Simulation summary

According to GGA-PBEsol, the band of the bend of OH bonded to Hf (mixed with the Hf-O stretch of OH bonded to Hf; bend of OH bonded to Hf and Si; one mode per cell) at the reacting site after the step Hf-O-H* + SiCl4 → Hf-O-SiCl3* + HCl (earlier: HfCl4 binds at O-H and loses Cl as HCl, then H2O replaces the grafted group's Cl with OH, releasing HCl (three times)) on α-cristobalite SiO2(101) with 4.9 single silanols per nm² (1.6 nm² cell) (remark: not checked against measurements; a dipole slope is far from the other methods'; the product may have lower forms; less sure, as it couples to atoms that were held; rough, from few k-points) has an infrared band strength per cell, summed over the two in-plane axes of 210 km/mol.
According to rev-vdW-DF2, the band of the Hf-Cl stretch of Cl bonded to Hf (mixed with the motion of the slab's own bonds; the lower in wavenumber of 2 such; one mode per cell) at the reacting site after the step HfCl4 → HfCl3* + Cl* on clean p(2×2)-reconstructed Si(100) surface with asymmetric dimers (cell covering 1.2 square nanometres) (remark: not checked against measurements; the product may have lower forms; less sure, as it couples to atoms that were held) has an infrared intensity I_⊥ (per cell, field perpendicular to the surface plane) of 0.5 km/mol.